crystal, symmetry, case, functional, remark, result
intermetallic La2CuZn4Ga3, C222, "Li substitutional on Zn (Li_Zn) (site 3 of 3), on 1 of 12 sublattice sites", HSE03, -, "near-Fermi-level density of states (DOS, window half-width ≈ 0.4 eV) 0.385 states/eV per atom"
TaCl3Br, Immm, -, PBEsol, -, calculated largest energy gap near the Fermi level 1.144 eV; calculated E_LUMO − E_HOMO 1.144 eV
intermetallic Fe3Pt2Ni, P4/mmm, -, PET-OMat-S (machine-learned potential), -, elastic stiffness coefficient c44 109.5 GPa; polycrystalline Poisson's ratio ν (Hill average) 0.175; vL (polycrystal) 4.087 km/s; vt (polycrystal) 2.565 km/s; Debye characteristic temperature from elastic data 356.6 K
AgCu3N4C4O4, P-1, -, HSE06+D3(BJ), doubtful: it includes the strain energy of another functional's geometry, "E_mix (ref. AgNCO and CuNCO, both Cmcm) 0.166 meV/atom"
strontium calcium tin silicide Sr3Ca3SnSi2, P-62c, -, PET-MAD-S 1.6 (machine-learned potential), -, B0 36 GPa
huanzalaite (WMgO4), -, "In substitutional on Mg (In_Mg), on 1 of 4 sublattice sites", PBEsol, -, substitutional energy 4.00 eV
zirconium ruthenium silicide ZrRuSi, Cc, "neutral Ru antisite on the Si site (Ru_Si) (next to 6 Ru and 3 Zr), 36-atom host supercell, chemical potentials taken from the elemental phases", rMS-RPBEl, doubtful: it includes the strain energy of another functional's geometry, ΔEf 2.22 eV
1T-TiS2, P-3m1, "Ru substituting for Ti, 1 in 9", HSEsol, "doubtful: the moment doesn't fit the electron count, so bands are partly filled on this k-mesh", calculated E_LUMO − E_HOMO 0.000 eV; cell spin magnetic moment 1.5 Bohr magnetons; largest single-site spin moment (m_max) 1.036 Bohr magnetons